formula & case & method & remark & In 3d core-level shift (CLS) from the mean In binding energy in the pristine film [eV] \\
\hline
In-Ga-Zn oxide (amorphous, 1:3:2 metal atomic ratio) & In atom (with a share of the trapped electrons; neighbours O at 2.12, 2.14, 2.21 and 2.33 Å; nearest metal In at 2.91 Å; 1.77 Å from the defect) at an O vacancy (charge 0; the missing O was bonded to 2 In and 1 Ga; nearest metals In at 1.3 Å, In at 1.8 Å, Ga at 2.9 Å, Zn at 3.3 Å and Zn at 3.5 Å) & LAK ΔSCF on r²SCAN geometries & not checked against measurements; a learned potential made the glass & -0.26 \\
amorphous In-Zn-O with In:Zn = 2:1 & In atom (with a share of the trapped electrons; neighbours O at 2.12, 2.15, 2.28 and 2.56 Å; nearest metal In at 2.97 Å; 4.5 Å from the defect) at interstitial H (charge -1; as a hydroxyl; nearest metals Zn at 2.5 Å, Zn at 2.6 Å, In at 2.7 Å, In at 2.8 Å and In at 2.9 Å) & LAK ΔSCF on r²SCAN geometries & not checked against measurements; a learned potential made the glass; metals trap two of the electrons, and in HSE06 such forms are almost never as stable as charge +1; includes a lasting rearrangement of the glass; without the cell's charged background, about 0.2 eV higher per unit of positive charge & 0.16 \\